Ge2 Mo1 Ti2 Zr1 [P4mm] / HISS / calculated band gap 0.0 eV
Ca2 Cu1 Ga1 Rh1 [Imm2], at 1 gigapascals / HSE06 hybrid DFT / calculated band gap 0.0 eV
ZrPdGeSi [Pmn21], on the lattice of ZrNiGeSi / HSE12s / calculated band gap 0.0 eV
Cu4 Ti3 [I4/mmm], biaxially strained by -1% in the (001) plane / HSE06 hybrid DFT / calculated band gap 0.0 eV
Pb3HgSe2Te2 [R3m] / RS-DDH / calculated band gap 0.9 eV
Ga3BP4 [Amm2] / SCAN / calculated band gap 1.2 eV
Al1 As2 Ga4 P3 [R3m], biaxially strained by -3% in the (101̄0) plane / HSE06 hybrid DFT / calculated band gap 1.7 eV
SiGeO4 [I-4m2] / DD-r2SCANH / calculated band gap 7.3 eV